DFT results

[DFT-r2SCAN] Ba2OsGaO6 in Fm-3m (remark: not the ground state): volume = 13 Å3/atom
[DFT-r2SCAN] rhombohedral SrTi₂B₂O₇ in R32, same cell size and shape as SrAl₂B₂O₇: largest atomic spin magnetic moment = 0.899 μB
[HSE06@PBE] GeS, sheet: calculated VBM–CBM gap = 2.3 eV
[PET-OMat-S (machine-learned potential)] monoclinic PdNiGeSi in Pm (remark: without LO-TO splitting): top zone-centre optical mode = 384 cm⁻¹
[DFT-PBE] rhombohedral Bi₃Sb₂Te₅ in R3̄m, under 4.5 GPa: density of states N(E) averaged over approximately EF ± 0.2 eV = 0.514 states/eV per atom
[DFT-r2SCAN] orthorhombic Sr₂BiNbO₆ in Amm2: direction-averaged hole mass mh (harmonic mean) = 1.527 m0
[GFN1-xTB (tight binding)] monoclinic HfCSi₄N₈ in Pm: volume = 11 Å3/atom
[DFT-HSE06] cubic perovskite PbTiO₃: calculated VBM–CBM gap = 2.7 eV
[DFT-PBE] rhombohedral CuGaPCl in R3m: calculated VBM–CBM gap = 1.3 eV
[DFT-PBEsol] orthorhombic Zn₅S₃SeTe in C222: volume = 21 Å3/atom
[rigid-ion Morse (force field)] rhombohedral Li₈TiO₆ in R3̄: volume = 9 Å3/atom
[DFT-PBE] tetragonal MnCo₇ in P4/mmm: magnetic moment per atom = 1.9 Bohr magnetons per atom
[WC] rhombohedral YAlO₃ in R32, uniaxial strain ∥ [11̄00]: +2.4%: conduction-band effective mass = 0.47 m0
[PBE+D3(BJ)] InAlTe3 in P63/mmc, at 6 GPa (remark: doubtful): density of states N(E) averaged over approximately EF ± 0.2 eV = 0.138 states/eV per atom
[DFT-PBE] rhombohedral In₅Sn in R32: volume = 28 Å3/atom
[PET-OMat-S (machine-learned potential)] hexagonal TaMo₂N₃ in P6̄m2, uniaxial strain ∥ [0001]: -1%: volume = 10 Å3/atom